{"formula": "tetragonal PtGaAl₄ (110) surface", "sg": "I4₁/amd", "case": "thickness t = 10.5 Å", "xc": "r²SCAN+SOC", "mean density of states in a window of roughly ±0.2 eV centred on EF [states/eV per atom]": 0.328}
{"formula": "tetragonal LaIr₂Ge₂ (100) surface", "sg": "P4/nmm", "case": "thickness t = 4.3 Å", "xc": "DFT-HSE06", "mean density of states in a window of roughly ±0.2 eV centred on EF [states/eV per atom]": 0.312}
{"formula": "K₂VBr₆", "case": "thin film exposing the (111) face, slab thickness of about 12 Å, indexed in the ordered cell, K atoms nearest the surface replaced with Rb", "xc": "DFT-PBEsol", "mean density of states in a window of roughly ±0.2 eV centred on EF [states/eV per atom]": 0.714, "spin polarization near the Fermi level [%]": 100, "maximum atom-resolved spin moment [Bohr magnetons]": 1.055}
{"formula": "YCu2As2", "sg": "P-3m1", "case": "(11-20) surface, 4.0 Å film", "xc": "DFT-HSE06", "mean density of states in a window of roughly ±0.2 eV centred on EF [states/eV per atom]": 0.465}
{"formula": "MgTiZn2", "sg": "Fm-3m", "xc": "DFT-PBEsol", "mean density of states in a window of roughly ±0.2 eV centred on EF [states/eV per atom]": 0.548, "⟨vF⟩ [10⁵ m/s]": 3.332, "polycrystalline shear modulus in the Voigt-Reuss-Hill approximation [GPa]": 52.83, "isotropic Young's modulus in the Voigt–Reuss–Hill (VRH) scheme [GPa]": 132.8, "elastic stiffness constant C11 [GPa]": 128.0, "elastic stiffness constant C12 [GPa]": 72.51}
{"formula": "cubic ScAgZn₂ (110) surface", "sg": "F4̄3m", "case": "thickness t = 11.3 Å", "xc": "DFT-r2SCAN", "remark": "doubtful", "mean density of states in a window of roughly ±0.2 eV centred on EF [states/eV per atom]": 0.504}
{"formula": "RuPtNi₂Al₂", "case": "thin film exposing the (110) face, ~8 Å thick, outermost Al replaced by Ge", "xc": "DFT-HSE06", "mean density of states in a window of roughly ±0.2 eV centred on EF [states/eV per atom]": 0.608}
{"formula": "tetragonal Hf₂NbC₃ (001) surface", "sg": "I4/mmm", "case": "thickness t = 20.4 Å", "xc": "LDA (VWN)", "mean density of states in a window of roughly ±0.2 eV centred on EF [states/eV per atom]": 0.238}
{"formula": "cubic ScZrRu₂", "sg": "Fm3̄m", "xc": "r²SCAN-L", "mean density of states in a window of roughly ±0.2 eV centred on EF [states/eV per atom]": 0.432, "⟨vF⟩ [10⁵ m/s]": 6.664}
{"formula": "hexagonal MgCuP (101̄0) surface", "sg": "P6̄2m", "case": "thickness t = 16.3 Å", "xc": "BEEF-vdW", "mean density of states in a window of roughly ±0.2 eV centred on EF [states/eV per atom]": 0.084}
{"formula": "tetragonal Ta₅Mn₄Fe", "sg": "P4/mmm", "xc": "DFT-HSE06", "mean density of states in a window of roughly ±0.2 eV centred on EF [states/eV per atom]": 0.297, "spin polarization near the Fermi level [%]": 47.83, "maximum atom-resolved spin moment [Bohr magnetons]": 1.784}
{"formula": "rhombohedral tungsten diboride (WB₂)", "sg": "R3̄m", "case": "(112̄0)-oriented surface, thickness t = 7.5 Å", "xc": "DFT-PBEsol", "mean density of states in a window of roughly ±0.2 eV centred on EF [states/eV per atom]": 0.446}
{"formula": "monoclinic Mg₂La₃In₄ (010) surface", "sg": "C2/m", "case": "thickness t = 9.9 Å", "xc": "DFT-PBEsol", "mean density of states in a window of roughly ±0.2 eV centred on EF [states/eV per atom]": 0.865}
{"formula": "orthorhombic Sc₂NiIn₂Sn₄ (100) surface", "sg": "Cmmm", "case": "thickness t = 8.5 Å", "xc": "HISS", "mean density of states in a window of roughly ±0.2 eV centred on EF [states/eV per atom]": 0.482}
{"formula": "orthorhombic W₃CrB₄", "sg": "Imm2", "xc": "SG4", "mean density of states in a window of roughly ±0.2 eV centred on EF [states/eV per atom]": 0.442}
{"formula": "Ti5Rh4Pd", "sg": "P4/mmm", "case": "(101) surface, 11.5 Å film", "xc": "DFT-PBEsol", "mean density of states in a window of roughly ±0.2 eV centred on EF [states/eV per atom]": 1.002}
{"formula": "cubic VRu₃", "sg": "Pm3̄m", "xc": "DFT-PBEsol", "mean density of states in a window of roughly ±0.2 eV centred on EF [states/eV per atom]": 1.158, "⟨vF⟩ [10⁵ m/s]": 4.466, "polycrystalline shear modulus in the Voigt-Reuss-Hill approximation [GPa]": 152.3, "isotropic Young's modulus in the Voigt–Reuss–Hill (VRH) scheme [GPa]": 391.9, "elastic stiffness constant C11 [GPa]": 441.3, "elastic stiffness constant C12 [GPa]": 239.0}
{"formula": "PdAg2", "sg": "I4/mmm", "case": "(001) surface, 5.9 Å film", "xc": "PBEsol+SOC", "mean density of states in a window of roughly ±0.2 eV centred on EF [states/eV per atom]": 0.364}
{"formula": "rhombohedral Sr₂P", "sg": "R3̄m", "xc": "HISS", "mean density of states in a window of roughly ±0.2 eV centred on EF [states/eV per atom]": 0.384, "⟨vF⟩ [10⁵ m/s]": 4.537}
{"formula": "SrIr4Ga2Ge4", "sg": "I-42m", "case": "(001) surface, 4.5 Å film", "xc": "DFT-PBEsol", "mean density of states in a window of roughly ±0.2 eV centred on EF [states/eV per atom]": 0.973}
{"formula": "orthorhombic Fe₃Al₂ (010) surface", "sg": "Fdd2", "case": "thickness t = 12.3 Å", "xc": "DFT-r2SCAN", "remark": "doubtful: the cells may differ in a second way, such as a distortion that only some of them made, so their differences needn't come from the stated change", "mean density of states in a window of roughly ±0.2 eV centred on EF [states/eV per atom]": 0.557, "spin polarization near the Fermi level [%]": -30.15, "maximum atom-resolved spin moment [Bohr magnetons]": 2.620}
{"formula": "hexagonal Pd₃In", "sg": "P6₃/mmc", "xc": "WC", "mean density of states in a window of roughly ±0.2 eV centred on EF [states/eV per atom]": 0.831}
{"formula": "monoclinic ZrV₂Te₆", "sg": "C2/m", "case": "two-dimensional (2D) nanosheet, number of layers: 1", "xc": "DFT-r2SCAN", "remark": "doubtful: the cells may differ in a second way, such as a distortion that only some of them made, so their differences needn't come from the stated change", "mean density of states in a window of roughly ±0.2 eV centred on EF [states/eV per atom]": 0.466, "spin polarization near the Fermi level [%]": 56.73, "maximum atom-resolved spin moment [Bohr magnetons]": 1.782}
{"formula": "cubic Nb₄SbSe₈ (001) surface", "sg": "F4̄3m", "case": "thickness t = 5.3 Å", "xc": "DFT-PBEsol", "mean density of states in a window of roughly ±0.2 eV centred on EF [states/eV per atom]": 0.852}